MgCdS2 [P3m1], -2% uniaxial strain along [1-100]
functional: HSE06
computed band gap: 2.81 eV

Sc4Se3SCl4 [Fmm2], +2% biaxial strain parallel to (001)
functional: LAK
computed band gap: 2.11 eV

CaHgCl2 [R-3m]
functional: HSE06
computed band gap: 3.62 eV

Cu2MgGeTe4 [I-4]
functional: r²SCAN
computed band gap: 0.16 eV

cubic double perovskite Sr2AlTaO6, under 2 GPa pressure
functional: DD-PBE0
computed band gap: 5.77 eV

Sc2FeCuCo4C2 [I4/mmm]
functional: HSE06
computed band gap: 0.00 eV

Ag2Zn2AlGaTe6 [P1], under 6 GPa pressure
functional: r²SCAN+D4
computed band gap: 0.98 eV

chalcopyrite AgAlS2 [I-42d]
functional: DD-PBE0
computed band gap: 3.40 eV
expt.: band gap = 3.13 eV (chalcopyrite)

SrLaAu2P2 [P-3m1], ε_[11-20] = -3.6%, uniaxial
functional: HSE12s
computed band gap: 0.00 eV

Hf2AlSi2 [Immm], +1.6% (010) biaxial strain, out-of-plane dimension fixed
functional: HSE03
computed band gap: 0.00 eV

HfWSe2Te2 [P3m1], on the lattice of VWSe2Te2
functional: LDA
computed band gap: 0.00 eV

Li2Na2STe [P4mm]
functional: HSE06
computed band gap: 1.97 eV

YHBrI [P63mc], under 3 GPa pressure
functional: HSE06+D3
computed band gap: 3.94 eV

ZrVC [Cmmm], keeping the TiVC lattice
functional: HSE06
computed band gap: 0.00 eV

ordered Cd0.75Hg0.25O [P2/m]
functional: HSE06+D3(BJ)
computed band gap: 0.00 eV

NbMoN2 [Pmc21]
functional: HSE06
computed band gap: 0.00 eV